{"compound": "clean TiN (100) facet", "system": "MoOCl4 adsorbed on a full inhibitor layer of butylphosphonic acid (bound by BuPO3H2 → PC4H10O3* + ½ H2; 5.6 per nm²), 1.78 nm² cell", "method": "transition-state theory on r2SCAN+rVV10", "remark": "not checked against measurements; each molecule is taken to wait as the bound ion; the adsorbed precursor is ionized, so this holds only at about one per cell; with estimated vibrations", "Arrhenius parameter Ea of molecular desorption at 400 °C [eV]": 1.35, "lg(A/s⁻¹) for desorption of the undissociated molecule, T = 400 °C": 16.6, "log10 of the rate constant for non-dissociative desorption in s⁻¹ at 250 °C": 3.6, "log10 of the rate constant for non-dissociative desorption in s⁻¹ at 400 °C": 6.5, "log10 of the rate constant for non-dissociative desorption in s⁻¹ at 550 °C": 8.3}
{"compound": "amorphous Al2O3 surface with an OH density of 7.2 nm⁻²", "system": "Mo(C6H6)2 adsorbed on a full inhibitor layer of bis(dimethylamino)dimethylsilane (bound by SiMe2(NMe2)2 + H* → SiC4H12N* + C2H7N; 1.8 per nm²), less one molecule per cell,, 1.11 nm² cell", "method": "transition-state theory on rev-vdW-DF2//r2SCAN+rVV10", "remark": "not checked against measurements; a structure isn't fully relaxed; one patch of a glass that a learned potential made; the slab has a lower form; with estimated vibrations", "Arrhenius parameter Ea of molecular desorption at 250 °C [eV]": 0.80, "log10 of the rate constant for non-dissociative desorption in s⁻¹ at 150 °C": 6.9, "log10 of the rate constant for non-dissociative desorption in s⁻¹ at 250 °C": 8.8, "log10 of the rate constant for non-dissociative desorption in s⁻¹ at 350 °C": 10.0}
{"compound": "methylated amorphous SiO2 (a model of SiOCH), with 2.8 Si-CH3 and 1.4 OH per nm²", "system": "tricarbonyl(1,3-cyclohexadiene)ruthenium adsorbed on a full inhibitor layer of butylphosphonic acid (bound by BuPO3H2 + OH* → PC4H10O3* + H2O; 0.7 per nm²), 1.45 nm² cell", "method": "transition-state theory on r2SCAN+rVV10", "remark": "not checked against measurements; one patch of a glass that a learned potential made; the slab may have a lower form; with estimated vibrations", "Arrhenius parameter Ea of molecular desorption at 250 °C [eV]": 0.57, "lg(A/s⁻¹) for desorption of the undissociated molecule, T = 250 °C": 18.1, "log10 of the rate constant for non-dissociative desorption in s⁻¹ at 150 °C": 11.3, "log10 of the rate constant for non-dissociative desorption in s⁻¹ at 250 °C": 12.6}
{"compound": "bare ruthenium(0001)", "system": "(cyclopentadienyl)tris(dimethylamido)hafnium adsorbed on a full inhibitor layer of benzenethiol (bound by PhSH → C6H5* + S* + ½ H2; 1.9 per nm²), 1.57 nm² cell", "method": "transition-state theory on optB88-vdW//r2SCAN+rVV10", "remark": "not checked against measurements; with estimated vibrations", "Arrhenius parameter Ea of molecular desorption at 250 °C [eV]": 0.95, "log10 of the rate constant for non-dissociative desorption in s⁻¹ at 150 °C": 7.7, "log10 of the rate constant for non-dissociative desorption in s⁻¹ at 250 °C": 9.9, "log10 of the rate constant for non-dissociative desorption in s⁻¹ at 350 °C": 11.4}
{"compound": "amorphous HfO2 surface with an OH density of 6.7 nm⁻²", "system": "HfCl4 adsorbed on a full inhibitor layer of bis(dimethylamino)dimethylsilane (bound by SiMe2(NMe2)2 + H* → SiC4H12N* + C2H7N; 1.7 per nm²), 1.19 nm² cell", "method": "transition-state theory on optB88-vdW//r2SCAN+rVV10", "remark": "not checked against measurements; one patch of a glass that a learned potential made; with estimated vibrations", "Arrhenius parameter Ea of molecular desorption at 250 °C [eV]": 2.14, "log10 of the rate constant for non-dissociative desorption in s⁻¹ at 150 °C": -7.0, "log10 of the rate constant for non-dissociative desorption in s⁻¹ at 250 °C": -2.1, "log10 of the rate constant for non-dissociative desorption in s⁻¹ at 350 °C": 1.2}
{"compound": "bare Mo(110)", "system": "MoO2Cl2 adsorbed on a full inhibitor layer of methanethiol (bound by MeSH → CH3S* + ½ H2; 7.8 per nm²), less one molecule per cell,, 1.54 nm² cell", "method": "transition-state theory on r2SCAN+rVV10", "remark": "not checked against measurements; the inhibitors move aside, over an unknown barrier; with estimated vibrations", "Arrhenius parameter Ea of molecular desorption at 400 °C [eV]": 2.52, "lg(A/s⁻¹) for desorption of the undissociated molecule, T = 400 °C": 18.2, "log10 of the rate constant for non-dissociative desorption in s⁻¹ at 250 °C": -6.1, "log10 of the rate constant for non-dissociative desorption in s⁻¹ at 400 °C": -0.7, "log10 of the rate constant for non-dissociative desorption in s⁻¹ at 550 °C": 2.7}
{"compound": "a-Si3N4 surface bearing 4.3 NH2 groups and 4.3 NH groups per nm²", "system": "Mo(CO)6 adsorbed, 1.16 nm² cell", "method": "transition-state theory on r2SCAN+rVV10", "remark": "not checked against measurements; one patch of a glass that a learned potential made; the slab has a lower form", "Arrhenius parameter Ea of molecular desorption at 250 °C [eV]": 0.44, "lg(A/s⁻¹) for desorption of the undissociated molecule, T = 250 °C": 16.8, "log10 of the rate constant for non-dissociative desorption in s⁻¹ at 150 °C": 11.6, "log10 of the rate constant for non-dissociative desorption in s⁻¹ at 250 °C": 12.6}
{"compound": "amorphous TiO2 with 4.1 OH per nm²", "system": "bis(ethylcyclopentadienyl)ruthenium adsorbed on a full inhibitor layer of ethanol (bound by EtOH + OH* → C2H5O* + H2O; 4.1 per nm²), less one molecule per cell,, 1.46 nm² cell", "method": "transition-state theory on rev-vdW-DF2//r2SCAN+rVV10", "remark": "not checked against measurements; one patch of a glass that a learned potential made; with estimated vibrations", "Arrhenius parameter Ea of molecular desorption at 250 °C [eV]": 0.56, "log10 of the rate constant for non-dissociative desorption in s⁻¹ at 150 °C": 11.5, "log10 of the rate constant for non-dissociative desorption in s⁻¹ at 250 °C": 12.8}
{"compound": "bare tungsten(110)", "system": "isopropoxodimethylaluminium adsorbed on a full inhibitor layer of acetic acid (bound by AcOH → C2H3O2* + ½ H2; 7.4 per nm²), 1.48 nm² cell", "method": "transition-state theory on r2SCAN+rVV10", "remark": "not checked against measurements; with estimated vibrations", "Arrhenius parameter Ea of molecular desorption at 250 °C [eV]": 1.51, "lg(A/s⁻¹) for desorption of the undissociated molecule, T = 250 °C": 19.9, "log10 of the rate constant for non-dissociative desorption in s⁻¹ at 150 °C": 1.8, "log10 of the rate constant for non-dissociative desorption in s⁻¹ at 250 °C": 5.3, "log10 of the rate constant for non-dissociative desorption in s⁻¹ at 350 °C": 7.6}
{"compound": "AlN(0001) with 3/4 ML NH2 and 1/4 ML NH3 on the top-layer Al atoms", "system": "bis(tert-butylimido)bis(dimethylamido)molybdenum adsorbed, 1.00 nm² cell", "method": "transition-state theory on optB88-vdW//r2SCAN+rVV10", "remark": "not checked against measurements; crowded by its periodic images; the polar slab has an unscreened field", "Arrhenius parameter Ea of molecular desorption at 250 °C [eV]": 1.18, "log10 of the rate constant for non-dissociative desorption in s⁻¹ at 150 °C": 4.8, "log10 of the rate constant for non-dissociative desorption in s⁻¹ at 250 °C": 7.5, "log10 of the rate constant for non-dissociative desorption in s⁻¹ at 350 °C": 9.3, "log10 of the rate constant for non-dissociative desorption in s⁻¹ at 450 °C": 10.6}
{"compound": "bare copper(111)", "system": "HfI4 adsorbed on a full inhibitor layer of butanethiol (bound by BuSH → C4H9S* + ½ H2; 6.1 per nm²), less one molecule per cell,, 1.48 nm² cell", "method": "transition-state theory on optB88-vdW//r2SCAN+rVV10", "remark": "not checked against measurements; with estimated vibrations", "Arrhenius parameter Ea of molecular desorption at 250 °C [eV]": 0.71, "log10 of the rate constant for non-dissociative desorption in s⁻¹ at 150 °C": 9.3, "log10 of the rate constant for non-dissociative desorption in s⁻¹ at 250 °C": 10.9, "log10 of the rate constant for non-dissociative desorption in s⁻¹ at 350 °C": 12.0}
{"compound": "bare Si0.5Ge0.5(100) slab whose surface dimers are buckled with p(2×2) periodicity", "system": "B2H6 adsorbed, 1.22 nm² cell", "method": "transition-state theory on optB88-vdW//r2SCAN+rVV10", "remark": "not checked against measurements; one random arrangement of the alloy", "Arrhenius parameter Ea of molecular desorption at 250 °C [eV]": 0.33, "log10 of the rate constant for non-dissociative desorption in s⁻¹ at 150 °C": 11.4, "log10 of the rate constant for non-dissociative desorption in s⁻¹ at 250 °C": 12.2, "log10 of the rate constant for non-dissociative desorption in s⁻¹ at 350 °C": 12.7, "log10 of the rate constant for non-dissociative desorption in s⁻¹ at 450 °C": 13.0}